1. non-crystalline HfO2 carrying 6.7 OH per nm² of surface, Cl atom (in Cl3Ge; bonded to Ge; one of 3 alike) of reacted GeCl4 (split into Cl3Ge (on O) and Cl (on Hf)), adsorbed at an areal density of 0.84/nm²: r2SCAN on r2SCAN+rVV10 geometries (remark: one small patch, and a learned potential made the glass; other products may be lower) Cl Bader charge (ground state) -0.48 e, Bader charge on Cl in the core-hole state, including the charge of the hole 0.16 e, ΔN_Bader of the adsorbate (core-hole state minus ground state, overestimates charge transfer) 0.19, spread of the Cl 2p3/2 initial-state shifts across like atoms (highest minus lowest) 0.14 eV
2. bare, unpassivated (-111) surface of the monoclinic polymorph of ZrO2, Cl atom (in Cl5W; bonded to W, and to Zr of the surface; one of 2 alike) of reacted WCl6 (split into Cl5W (on O and Zr) and Cl (on Zr)), adsorbed at an areal density of 0.75/nm²: r2SCAN on r2SCAN+rVV10 geometries (remark: other products may be lower) Cl Bader charge (ground state) -0.52 e, spread of the Cl 2p3/2 initial-state shifts across like atoms (highest minus lowest) 0.08 eV
3. α-quartz SiO2(10-10) (vicinal silanol density 7.6 nm⁻²), Cl atom (bonded to Zr; one of 4 alike) of intact adsorbed ZrCl4, adsorbed at an areal density of 0.76/nm²: r2SCAN on r2SCAN+rVV10 geometries Cl Bader charge (ground state) -0.61 e, Bader charge on Cl in the core-hole state, including the charge of the hole 0.08 e, ΔN_Bader of the adsorbate (core-hole state minus ground state, overestimates charge transfer) 0.08, spread of the Cl 2p3/2 initial-state shifts across like atoms (highest minus lowest) 0.40 eV